Computed values

| Formula | Functional | Remark | Interlayer mass-transport rate per path, hopping mechanism, downward, at 25 °C [s⁻¹] | Interlayer mass-transport rate per path, hopping mechanism, downward, at 100 °C [s⁻¹] | Interlayer mass-transport rate per path, hopping mechanism, downward, at 250 °C [s⁻¹] | Interlayer mass-transport rate per path, hopping mechanism, downward, at 400 °C [s⁻¹] |
|---|---|---|---|---|---|---|
| single Al adatom at a type-A step edge (square microfacet) of Cu(111) | transition-state theory on RPBE with r²SCAN+rVV10's prefactor | the same calculation in r2SCAN+rVV10 missed its lab check on barriers | 630000 | 1.4e+07 | 5.1e+08 | 3.7e+09 |
| single Cu adatom at a type-A step edge (square microfacet) of Ir(111) | transition-state theory on r²SCAN+rVV10 | this method missed its lab check on barriers | 2.2e+08 | 1.4e+09 | 1.2e+10 | 3.7e+10 |
| one adsorbed Mo atom at a step along the close-packed direction of Mo(110) with an alternating Mo–Ta edge | transition-state theory on r²SCAN+rVV10 | this method missed its lab check on barriers; the slab's magnetism may be an artefact; the added element's arrangement is assumed | 2.3e-24 | 4.3e-17 | 8.7e-09 | 0.00035 |